Calculations on the gas-phase Rh(C₂H₄)₂(acac) + H₂S oxidative addition yielding RhH(C₂H₄)₂(acac)(SH) (acac: acetylacetonate) with transition-state theory with Eckart tunneling on PW6B95-D3(BJ)//ωB97X-D3(BJ) (remark: the same calculation in ωB97M-V missed its lab check on rates; may be far slower at low pressure) yield a log10(k_∞/cm³ molecule⁻¹ s⁻¹) at 100 °C of -23.1, a log10(k_∞/cm³ molecule⁻¹ s⁻¹) at 200 °C of -21.0, a log10(k_∞/cm³ molecule⁻¹ s⁻¹) at 300 °C of -19.6 and a log10(k_∞/cm³ molecule⁻¹ s⁻¹) at 400 °C of -18.5.
Calculations on V_Ge close to the interface between pseudomorphic Ge and Si(001) (8.0 Å into Ge from interface 1, 4-fold Ge-coordinated site) with HISS (remark: one site in one model; shallow levels aren't counted) yield a preferred charge state for a Fermi level at the Ge valence-band edge of 0.00 e and a q(E_F = E_C), Ge of -2 e.
Calculations on the reaction OH* + EtOH → OEt* + H2O (surface group's replacement) on InGaZnO₄ (amorphous, OH coverage 6.9 nm⁻²) (1.16 nm² surface cell) with transition-state theory on rev-vdW-DF2//r²SCAN+rVV10 (remark: not checked against measurements; one patch of a glass that a learned potential made; the barrier may be largely the molecule's release from another site; the products lie above the transition state) yield a log10 of the rate constant (s⁻¹) for reaction from the adsorbed state at 300 °C of 8.2 and a log10 of the rate constant (s⁻¹) for reaction from the adsorbed state at 400 °C of 8.9.
With r²SCAN, we obtain for a Cd–vacancy defect pair (Cd(In)–V(P)) in zinc-blende indium phosphide (charge +2, atom: Cd with 3 P at 2.48 Å, part of the defect) a ground-state q_Bader(Cd) of 0.55 e.
Calculations on an excess Rh atom in BPSG with B:P:Si = 3:2:14 (E_F at midgap) with PBEsol on r²SCAN geometries (remark: not checked against measurements; the glass is a bond-switching model) yield a charge state with the lowest formation energy of 0.00 e.
With r²SCAN molecular dynamics, we obtain for the recoil ejection of SiF3 from the surface of dimerized Si(100) (2×1) precovered with one H per dimer atom and loaded with an additional 5.1 HF per nm² (T = 0 K, supercell area 1.18 nm², one trajectory following a 5.412 eV outward normal recoil of the whole SiF₃ species, with its Si atom 1.48 Å deeper than the topmost atom and 1 Si–Si bond to the surface) a magnetization integrated over the atomic spheres of the SiF₃ at 298.3 fs of 0.47 μ_B and a magnetization integrated over the atomic spheres of the SiF₃ at 430.3 fs of 0.46 μ_B.
Calculations on conversion of surface-bound cyclo[CCH₂CH₂CHCHCH₂CH₂CH] to cyclo[CCCH₂CH₂CHCHCH₂CH₂] by O adatoms, with OH* as co-product, on Ir(100) with r²SCAN+rVV10//rev-vdW-DF2 (remark: not checked against measurements) yield an energy change of the surface reaction, each species adsorbed on its own of -0.89 eV.
With r²SCAN+rVV10, we obtain for the reaction Ga* + F* + CF3COOH(g) → Ga(CF3COO)* + HF(g) at a top Ga atom (originally bonded to 5 F) on GaF₃(011̄2) slab at its fivefold-coordinated site (surface unit cell of 2.01 nm²) (remark: not checked against measurements) an energy change on ligand uptake of -1.07 eV.
With r²SCAN+rVV10, we obtain for Nb adatom on a free-standing h-BN monolayer with a 21.8° 5-7 grain boundary with N-N bonds (remark: this method missed its lab check) an E_b at the lowest-energy site, relative to the free atom (positive = bound) of 3.44 eV, a lowest-energy-site energy with respect to bulk niobium of 3.32 eV and an energy at the most stable site relative to an adatom on the pristine sheet of -2.51 eV.
Calculations on CH₃ adsorbed on Ru(0001) already carrying 11.8 F adatoms per square nanometre (1.02 nm² surface supercell) with rev-vdW-DF2 (remark: this method missed its lab check on clean surfaces) yield a binding energy to the surface (negative if bound) of -1.77 eV and an adsorption energy relative to that on the clean surface (positive = destabilized) of 0.72 eV.
With rev-vdW-DF2 on r²SCAN+rVV10 geometries, we obtain for the reaction Zn-O + H2 → Zn-H + H-O of one molecule with one Zn-O bond in a-ZnSnO₃ (at a representative 2.06 Å Zn–O bond, with the attacked Zn coordinated by 5 O, and the leaving O by 2 Sn and 2 Zn at 104°, 109° and 110° to that bond) (remark: the same calculation in r2SCAN+rVV10 missed its lab check on reaction energies; a learned potential made the glass; the search is unsure in glasses with a metal; reducing the cations instead may be far more favourable; the attacked bond doesn't fully break) an energy of the product minus that of the free molecule plus the empty glass of 1.13 eV.
With PW6B95-D3(BJ)//ωB97X-D3(BJ), we obtain for the protolytic elimination of HCl from SiHCl₂NH₂ + NH₃ to form SiHCl(NH₂)₂ in the gas phase a reaction enthalpy ΔH_r (298 K) of 27.4 kJ mol⁻¹.